With DD-r²SCAN, we obtain for substitutional antimony complexed with substitutional arsenic (Sb_Si–As_Si) in diamond cubic Si (Fd-3m) (net spin 1 μB at charge +1 and 0 μB at charge 0) (remark: it has rearranged away from the named sites; the pair isn't bound at some charges; such values missed their lab check) an optical ionization energy (vertical) for electron detrapping from charge 0 of 0.98 eV and a classical (Franck-Condon) emission energy for radiative hole capture at charge 0 of 0.17 eV.
With r²SCAN+rVV10, we obtain for aluminum-site copper (Cu_Al) in Al4 As1 Sb3 (P-43m) (an ordered alloy) a shortest Cu–As bond length, q = -1 of 2.40 angstrom and a distance of the Cu atom from the lattice site, charge -1 of 0.09 angstrom.
Calculations on an O atom (bonded to 3 Hf at 2.06 to 2.36 Å and 1 Ti at 2.26 Å; 3.9 Å from the defect's centre; 3.1 Å into the monoclinic HfO2(001) from the electrode's outer plane) at Cl on C's site (0.8 Å into the electrode from the electrode's outer plane) in a stack of monoclinic HfO2(001) between Ti3AlC(001) electrodes with r²SCAN ΔSCF (remark: atoms' shifts narrowly missed their lab check; one small model of the interface; includes a wider rearrangement of the stack; the stack's own moments are left out) yield an O 1s chemical shift relative to the same atom in the absence of the defect of 0.21 eV.
Calculations on Ru (Fm-3m) (in compression along [111], other stresses relaxed) with r2SCAN (remark: past the first instability in r2SCAN) yield a transverse strain along [1-10] at 16% compressive strain of 7.6 %.
With PBEsol on HSE06 geometries, we obtain for an As dangling bond (backed by two Ga and one As) (charge -1; 1.2 Å into the GaAs from the interface; nearest its centre are As at 0.0 Å, Ga at 2.5 Å and As at 2.5 Å) in a stack of Al2O3 on As-terminated GaAs(001) (remark: atoms' shifts narrowly missed their lab check; one small model of the interface) an initial-state contribution to the defect-induced Ga 2p binding-energy shift of an atom 4.0 Å from the defect's center of -0.23 eV, a defect-induced ΔE_B(As 3d) (initial state, one atom 4.1 Å from the defect center, lower of 2 distinct values there) of -0.34 eV and an initial-state ΔBE(As 3d) due to the defect (single atom, higher ΔBE of 2 site types 4.1 Å from defect center) of -0.17 eV.
Calculations on Mo(CO)6/GaAs(110), clean surface (coverage 0.74 per nm², intact) with RPBE-D3//r²SCAN+rVV10 (remark: the same calculation in r2SCAN+rVV10 missed its lab check) yield an adsorption energy E_ads (negative = exothermic) of -0.44 eV.
With r2SCAN, we obtain for an O atom (bonded to 3 In and 1 Ga; 3.11 Å from the defect) at interstitial H (charge -1; as H on metal; nearest metals In at 1.7 Å, Ga at 2.6 Å, In at 2.7 Å, Ga at 2.8 Å and Zn at 2.8 Å) in amorphous In-Ga-Zn oxide (In:Ga:Zn = 1:4:1) (remark: such values missed their lab check; a learned potential made the glass; usually not the lowest form at this charge) a C_Q (e²qQ/h) of ¹⁷O of -2.79 MHz and an asymmetry parameter η of the electric field gradient tensor of 0.35.
With harmonic transition-state theory on RPBE//rev-vdW-DF2, we obtain for the reaction O3* → O2* + O* on Rh(211) precovered with 1.7 hfac per nm² (1.78 nm² cell, hfac: hexafluoroacetylacetonate) (remark: the layer has a lower arrangement that the search missed; the search may have missed a lower arrangement of the layer) a log10 k_b (s⁻¹ per site, unit coverages) at 300 °C of -7.2 and a log10 of the reactive uptake coefficient at 300 °C, excluding site blocking by the layer of 0.0.
Calculations on Si-site N impurity at the basal 90° Shockley partial dislocation with C core in C1 Si1 (P63mc) (4H polytype, Burgers vector 1/3⟨1-100⟩, line along ⟨11-20⟩, glide plane (0001), core structure: glide set, with the double-period reconstruction, one defect per 12.3 Å of line) with HSE06 on r²SCAN geometries (remark: the same calculation in r2SCAN missed its lab check in Si) yield a segregation energy from the bulk (charge state +1) to the dislocation core (charge state 0), Fermi level at mid-gap, sign chosen so that positive means attraction of 1.72 eV, an E_b to the dislocation (q = +1, E_b > 0 attractive) of 1.60 eV, an E_b to the dislocation (q = 0, E_b > 0 attractive) of 1.98 eV and an E_b to the dislocation (q = -1, E_b > 0 attractive) of 1.97 eV.
Calculations on an Ti atom inserted into amorphous Pd80Si20 (relaxed from the largest voids, mean over sites) with PBEsol on r²SCAN geometries (remark: not checked against measurements; a learned potential made the glass; other atoms move most in some hops) yield an E_sol(TS) of the lowest-barrier hop, ref. bulk Ti of -0.45 eV.
Calculations on zirconium-site manganese (Mn_Zr) in m-ZrO2 (charge +1, spin 2, about C1 symmetry, nucleus: O with 1 Mn at 2.05 Å and 2 Zr at 2.36 to 2.37 Å, 2.05 Å from the atom with the most spin) with r²SCAN on HSE06 geometries yield a ¹⁷O quadrupole coupling constant of -11.6 MHz and a Voronoi spin population of the atom of 0.772 electrons.
With LAK on r²SCAN geometries, we obtain for an O atom (bonded to 3 In and 1 Zn; 3.81 Å from the defect) at interstitial H (charge -1; as a hydroxyl; nearest metals Ga at 2.3 Å, Zn at 2.5 Å, In at 2.6 Å, In at 2.8 Å and Zn at 2.8 Å) in amorphous indium gallium zinc oxide with an atomic ratio of In:Ga:Zn = 3:1:2 (remark: such values missed their lab check; a learned potential made the glass; it may ionize in a larger cell; metals trap two of the electrons, and in HSE06 such forms are almost never as stable as charge +1) a C_Q (e²qQ/h) of ¹⁷O of -1.90 MHz.